Calculated properties

GGA-PBE gives CuAlSiSe4 [I-4] an a-axis length of 5.519 angstrom, a c-axis length of 10.71 angstrom, a calculated density of 4.425 g/cm3, an average nearest-neighbor distance of 2.357 angstrom, a shortest bond length from Se to its first coordination sphere of 2.323 angstrom and a maximum distance from Se to its first-shell neighbors of 2.457 angstrom. When CuAlSiSe4 (tetragonal) is measured, the density is 4.23 g/cm³.